{"formula": "RuSrTeO6", "sg": "No. 149", "xc": "r²SCAN", "max. atomic spin moment m_s [Bohr magnetons]": 1.300}
{"formula": "AgCoCl3", "sg": "Cmc21", "case": "sheet, 2 layers", "xc": "EV93", "remark": "not the ground state", "max. atomic spin moment m_s [Bohr magnetons]": 2.521}
{"formula": "In5Cu10B5AsS19", "sg": "No. 1", "xc": "r²SCAN", "max. atomic spin moment m_s [Bohr magnetons]": 0.151}
{"formula": "MnKSbI6", "sg": "No. 149", "xc": "r²SCAN", "max. atomic spin moment m_s [Bohr magnetons]": 4.639}
{"formula": "inverse Heusler Mn2CoGe", "sg": "F-43m", "xc": "r²SCAN", "max. atomic spin moment m_s [Bohr magnetons]": 3.832}
{"formula": "ordered In0.4Al0.6P0.2As0.8", "sg": "No. 160", "case": "neutral vacancy on the arsenic sublattice (next to 4 In), supercell size: 40 atoms", "xc": "r²SCAN", "max. atomic spin moment m_s [Bohr magnetons]": 0.096}
{"formula": "Sc5Y3N8", "sg": "No. 6", "case": "neutral vacancy on the scandium sublattice (site 1 of 5), supercell size: 32 atoms", "xc": "GGA-PBEsol", "max. atomic spin moment m_s [Bohr magnetons]": 0.212}
{"formula": "MoCs2OCl5", "sg": "No. 107", "case": "(100)-oriented surface, film 14.3 angstroms in thickness", "xc": "r²SCAN+D3(BJ)", "max. atomic spin moment m_s [Bohr magnetons]": 0.467}
{"formula": "paratellurite (tellurium dioxide)", "case": "substitutional ruthenium impurity at the tellurium site, on 1 of 8 sublattice sites", "xc": "r²SCAN", "remark": "doubtful: differences from other cells or methods may come from unequal k-meshes, smearings or other settings", "max. atomic spin moment m_s [Bohr magnetons]": 1.266}
{"formula": "GaCr3Mg2S8", "sg": "No. 166", "xc": "LDA", "remark": "not the ground state", "max. atomic spin moment m_s [Bohr magnetons]": 2.857}
{"formula": "Y2NiF8", "sg": "C2/m", "case": "(110) surface, 11.0 Å film", "xc": "HSEsol", "max. atomic spin moment m_s [Bohr magnetons]": 1.786}
{"formula": "NbLa3O7", "sg": "No. 63", "case": "substitutional cerium impurity at the lanthanum site (4-fold site), on 1 of 12 sublattice sites", "xc": "r²SCAN", "max. atomic spin moment m_s [Bohr magnetons]": 0.934}
{"formula": "VLiSi2O6 clinopyroxene", "sg": "No. 15", "case": "(110)-oriented surface, film 12.5 angstroms in thickness", "xc": "HSE", "max. atomic spin moment m_s [Bohr magnetons]": 1.613}
{"formula": "CoMg14Ge13O42", "sg": "No. 146", "xc": "SCAN+rVV10", "max. atomic spin moment m_s [Bohr magnetons]": 3.237}
{"formula": "CoPdNi2", "sg": "I-4m2", "case": "(100) surface, 5.4 Å film", "xc": "r²SCAN", "max. atomic spin moment m_s [Bohr magnetons]": 2.179}
{"formula": "strontium iron niobate", "sg": "No. 14", "case": "(010)-oriented surface, film 5.6 angstroms in thickness", "xc": "HISS", "remark": "not the ground state", "max. atomic spin moment m_s [Bohr magnetons]": 3.973}